DFT results

sodium lutetium selenide (NaLuSe2) [R-3m] by the study of doping limits (r²SCAN+rVV10, against HSE06's band edges) → CBM energy minus n-type Fermi-level pinning energy -0.54 eV, VBM-referenced Fermi energy at the hole-doping limit 0.02 eV
Cs2PdCl2F2 [Cmmm] by r²SCAN+rVV10 → volume 27.1 Å^3/atom
cesium indium molybdenum oxide (CsInMo2O8) [P-3m1] by NEVPT2 → position of the Cr³⁺ ⁴T_2 absorption band 1.87 eV, position of the Cr³⁺ ⁴T_1(⁴F) absorption band 2.86 eV
barium palladium antimonide (Ba2Pd6Sb) [C2/m] by r2SCAN → volume 21.4 Å^3/atom
rock-salt scandium antimonide [Fm-3m] by BEEF-vdW, with faces that a learned potential relaxed and DFT didn't → nanoparticle formation energy ΔE_f at a size of 5 nm, using slab models relaxed only with a machine-learned interatomic potential -0.724 eV per atom
lithium thallium zinc sulfide (LiTlZn2S4) [I-4] by HSE06 → theoretical direct band gap 2.19 eV
actinium osmium silicide (AcOsSi) [P4/nmm] by r2SCAN → density ρ 10.43 g/cc, decomposition energy ΔE_d (compound minus competing phases) -27 meV per atom, energy of cohesion 6.03 eV per atom, D(E_F) 0.61 per eV per atom
LaCoSi3O9 [P-6c2] by r2SCAN → theoretical direct band gap 2.41 eV